DFT (LDA) run on trigonal ordered AlP0.5As0.5 [P3m1], (11-20) surface plane, slab thickness = 4.0 Å finished: ionization potential = 5.9 eV
DFT (PBEsol) run on tetragonal BaMg2Si3Zn2 [P-4m2], neutral silicon antisite on the magnesium site (Si_Mg), 32 atoms per supercell finished: density of states within about 0.4 eV of the Fermi level = 0.221 states/eV per atom